Computed values

Q: What does PET-OMAD-S (machine-learned potential) give for TaVSi2As2 [P4mm] (+1.2% biaxial strain in the (110) plane)?
A: The E_strain is 5.016 meV atom⁻¹ and the average in-plane stress (tensile positive) is 4.341 GPa.

Q: What does r²SCAN give for LaIrPdSb₂ [P4/nmm, #129] (-1.5% uniaxial deformation along [001])?
A: The ⟨ε⊥⟩ is 0.625 %.

Task: estimate the PBEsol+DMFT result for La2Pd4Al3Si [P-4m2].
Answer: maximum long-time d-shell magnetic moment in the paramagnetic phase 0.014 μ_B, largest instantaneous d-shell magnetic moment 0.693 μ_B and ratio of the quasiparticle effective mass to the band mass 1.003

Task: estimate the DSH result for CH₃N₃O₂Se [P1̄, #2] (P = 6 GPa).
Answer: calculated minimum vertical band gap 6.752 eV